DFT results

Q: What does r²SCAN give for the dysprosium cobalt silicide Dy2CoSi2 in No. 12?
A: The formation energy is -0.78 eV/atom.

Q: What does r²SCAN give for Hf2WAl intermetallic in No. 123?
A: The colour CIELAB (L*) is 75, the colour CIELAB (a*) is 1, the colour CIELAB (b*) is -2 and the colour CIELAB (C*) is 2.

Task: estimate the r2SCAN+rVV10 result for C10H8N4S in No. 154.
Answer: distance to the next valence band 0.00 eV

Task: estimate the r²SCAN result for the yttrium aluminum silicide YAlSi in No. 187.
Answer: unscreened plasma energy of free electrons 2.16 eV, least unscreened plasma energy over polarisations 2.09 eV, lowest plasmon 15.29 eV, sunlight absorbed by an opaque piece 43 %, daylight through a 10 nm film 20 % and width of hyperbolic range 0.00 eV

Q: What does r²SCAN give for Ca2RhPt2 intermetallic in No. 71?
A: The volume is 20.7 Å³/atom.

Q: What does r²SCAN give for the yttrium manganese iron silicide Y2MnFeSi2 in No. 115?
A: The states at the Fermi level is 0.59 per eV per atom.

Task: estimate the r2SCAN shifted to the HSE06 gap result for the lithium holmium zirconium sulfide Li3Ho3ZrS8 in No. 166.
Answer: refractive index at 589 nm (across c) 2.63 and refractive index at 589 nm (along c) 2.43

Task: estimate the r²SCAN result for ZrPtIn intermetallic in No. 189.
Answer: formation energy -0.92 eV/atom

Task: estimate the r²SCAN result for BaAgAl2 intermetallic in No. 166.
Answer: interband ε2 (3 eV) 10 and interband ε2 (5 eV) 4.8

Task: estimate the r²SCAN result for the tantalum zinc carbide Ta3ZnC2 in No. 194.
Answer: states at the Fermi level per eV per atom of its element (Ta 5d) 0.61, states at the Fermi level per eV per atom of its element (Zn 3d) 0.026 and states at the Fermi level per eV per atom of its element (C 2p) 0.14

Q: What does r2SCAN+rVV10 give for ZnInAlTe3Se in No. 1?
A: The elastic constant (C24) is 2.8 GPa, the elastic constant (C25) is -0.4 GPa, the elastic constant (C26) is -2.9 GPa, the elastic constant (C34) is 3.2 GPa, the elastic constant (C35) is 3.7 GPa and the elastic constant (C36) is -1.4 GPa.

Task: estimate the HSE result for the indium chromium vanadium oxide InCr2VO6 in No. 146.
Answer: computed least direct gap 3.26 eV

Q: What does r2SCAN+rVV10 give for the strontium silver aluminum selenide SrAg2AlSe4 in No. 23?
A: The bulk modulus is 52 GPa.

Q: What does r²SCAN give for Hf2ZrCoIr2Al3 in Amm2?
A: The volume is 16.5 Å³/atom.

Task: estimate the r2SCAN+U result for the calcium bismuth manganese oxide CaBi2MnO6 in No. 146.
Answer: Neel temperature 3.3 K, mean field temperature 6.1 K, Curie Weiss temperature -11 K, magnon bandwidth 1.7 meV, fastest magnon speed 1.1 km/s and slowest magnon speed 0.41 km/s

Q: What does r2SCAN+rVV10 give for the lithium neptunium chloride LiNp2Cl11 in No. 72?
A: The sizes of spin moments (with spin-orbit coupling, Np) is 1.97 μB.